P4/mmm TiAl(110) on a Fm-3m SrO(100) substrate
functional: r2SCAN+rVV10
minimum distance across the interface d_min: 1.90 angstrom
interfacial dipole shift: 3.36 eV

Fm-3m Al(110) on a R-3 In₆WO₁₂(11-20) substrate, coincidence cell 3
functional: r2SCAN+rVV10
minimum distance across the interface d_min: 1.77 angstrom
interfacial dipole shift: 0.902 eV